{"formula": "Al1 Cu1(11-20)", "sg": "P-6m2, #187", "case": "4.1 Å film", "xc": "EAM (force field)", "surface energy [J/m2]": 1.47}